Calculated properties

Calculations on the (010) surface of LiCaGaN2 [P21/c] (13.8 Å film) with r2SCAN+D4 yield an electron affinity of 1.78 eV.

Calculations on neutral interstitial S in AgCdKS2 [P2/c] (30 atoms per supercell, pure elements as reference) with PET-OMat-S (machine-learned potential) yield an E_form of 0.62 eV.